## orthorhombic HfTa3Si2 (space group No. 42), face: (1 1 0)
DFT-r2SCAN results
mean surface energy of the equilibrium shape: 2.61 J/m²
flatness of the equilibrium shape: 1.06
elongation of the equilibrium shape: 1.04
sphericity of the equilibrium shape: 0.96
formation energy of a 5 nm particle: -0.308 eV per atom
share of the equilibrium shape on {110}: 10 %

## trigonal CaGe4O9 (space group No. 150)
DFT-r2SCAN results
mean surface energy of the equilibrium shape: 0.793 J/m²
share of the equilibrium shape on its main form of face: 84 %
flatness of the equilibrium shape: 1.37
elongation of the equilibrium shape: 1
sphericity of the equilibrium shape: 0.90
formation energy of a 5 nm particle: -1.950 eV per atom